Simulation summary

RPBE run on delta′-NbN, neutral point defect N_i, supercell size: 36 atoms finished: density of electronic states g(E) within roughly 0.4 eV on either side of the Fermi level = 0.243 states/eV per atom